DFT results

According to HSE06, the (010) facet of monoclinic ThZrTiO6 [Cm] (3.9 Å film) has a computed lowest direct band-gap energy E_dir of 5.445 eV. At the HSE06 level, the (110) facet of orthorhombic YSc2InN4 [Imma] (11.5 Å film) shows a computed lowest direct band-gap energy E_dir of 2.278 eV. At the GW (G₀W₀@PBEsol) level, the (100) facet of tetragonal Sr4PbSe5 [I4/m] (9.8 Å film) shows a computed lowest direct band-gap energy E_dir of 3.083 eV. According to rVV10, a sheet of monoclinic ordered Sn0.8Ge0.2S0.8Se1.2 [Cm] (2 layers) has a computed lowest direct band-gap energy E_dir of 0.399 eV. At the HISS level, the (100) facet of tetragonal MgCu2GeSe4 [I-42m] (8.6 Å film) shows a computed lowest direct band-gap energy E_dir of 2.054 eV. At the HSE12 level, the (100) facet of tetragonal KGaPo2 [I4/mcm] (8.7 Å film) shows a computed lowest direct band-gap energy E_dir of 2.108 eV. According to HSEsol, K3F2Br [Immm] has a computed lowest direct band-gap energy E_dir of 5.743 eV. According to HSE06, hexagonal CsBr [P6_3/mmc] has a computed lowest direct band-gap energy E_dir of 5.075 eV. In the lab, CsBr (CsCl type, Pm-3m) shows a band gap of 7.3 eV (mostly low-temperature values). According to HISS, the (010) facet of monoclinic ordered Cd0.8Hg0.2S0.6Te0.4 [Cm] (8.6 Å film) has a computed lowest direct band-gap energy E_dir of 2.538 eV. According to TASK, the (001) facet of monoclinic Sr2NbN3 [C2/c] (6.2 Å film) has a computed lowest direct band-gap energy E_dir of 3.007 eV. According to optB86b-vdW, tetragonal BeCdO2 [I-42d] has a computed lowest direct band-gap energy E_dir of 1.604 eV. At the r²SCAN level, tetragonal Sc2GeTe4 [I-4m2] shows a computed lowest direct band-gap energy E_dir of 0.518 eV.